Simulation summary

Formula; Symmetry; Theory; Result
AgSCl5; Imma; r²SCAN+rVV10; "hole density of states mass 3.1 m_e; effective density of valence states at 300 K 1.4e+20 per cm³; distance to the next valence band 0.03 eV"
CoClF2; P-1; r²SCAN+U+rVV10; "hole density of states mass 6.5 m_e; effective density of valence states at 300 K 4.2e+20 per cm³; distance to the next valence band of its spin 0.45 eV"
C6H8AgBrN2; P21/c; r²SCAN+rVV10; "hole density of states mass 6.1 m_e; effective density of valence states at 300 K 3.8e+20 per cm³; distance to the next valence band 0.00 eV"
K2SiO2(OH)2·5H2O; P21; r²SCAN+rVV10; "hole density of states mass 11 m_e; effective density of valence states at 300 K 8.8e+20 per cm³; distance to the next valence band 0.00 eV"
PdTeBr2; P-1; r²SCAN+rVV10; "hole density of states mass 1.6 m_e; effective density of valence states at 300 K 5.1e+19 per cm³; distance to the next valence band 0.08 eV"
C12H8N4Nd2O14; C2/c; r²SCAN+rVV10; "hole density of states mass 3.6 m_e; effective density of valence states at 300 K 1.7e+20 per cm³; distance to the next valence band 0.00 eV"
BaGa2ZrCl8; P2/m; r²SCAN+rVV10; "hole density of states mass 1.4 m_e; effective density of valence states at 300 K 4.3e+19 per cm³; distance to the next valence band 0.49 eV"
YScS2Br2; Pmm2; r²SCAN+rVV10; "hole density of states mass 1.5 m_e; effective density of valence states at 300 K 4.7e+19 per cm³; distance to the next valence band 0.00 eV"
MoF4; P1; r²SCAN+U+rVV10; "hole density of states mass 8.2 m_e; effective density of valence states at 300 K 5.8e+20 per cm³; distance to the next valence band of its spin 0.32 eV"
CuAsS2; Pnma; r²SCAN+rVV10; "hole density of states mass 2.0 m_e; effective density of valence states at 300 K 7.3e+19 per cm³; distance to the next valence band 0.00 eV"
orthorhombic CuGeO3; Pmma; r2SCAN; "hole density of states mass 6.6 m_e; effective density of valence states at 300 K 4.3e+20 per cm³; distance to the next valence band of its spin 0.00 eV"
MnSbS2Cl; C2/m; r2SCAN; "hole density of states mass 2.2 m_e; effective density of valence states at 300 K 8.3e+19 per cm³; distance to the next valence band of its spin 0.17 eV"
TlCaVO4; P21/m; r²SCAN+rVV10; "hole density of states mass 2.3 m_e; effective density of valence states at 300 K 8.8e+19 per cm³; distance to the next valence band 0.23 eV"
C6H12MnN8O2; C2/c; r²SCAN+rVV10; "hole density of states mass 7.6 m_e; effective density of valence states at 300 K 5.3e+20 per cm³; distance to the next valence band of its spin 0.10 eV"
Ca2MgBr6; C2/m; r²SCAN+rVV10; "hole density of states mass 1.8 m_e; effective density of valence states at 300 K 6.1e+19 per cm³; distance to the next valence band 0.20 eV"
Bi(TeO3)I; P21/c; r²SCAN+rVV10; "hole density of states mass 6.1 m_e; effective density of valence states at 300 K 3.8e+20 per cm³; distance to the next valence band 0.00 eV"